First-principles data

HSE06 gives rhombohedral PtNi2Ge4 (R-3m) ((0001) biaxial strain, ε = -2.4%) a V/N of 14.7 Å³/atom. SevenNet-l3i5+D3(BJ) (machine-learned potential) predicts that rhombohedral YOI (R-3m) ((0001) biaxial strain, ε = -2.4%) has a V/N of 22.3 Å³/atom.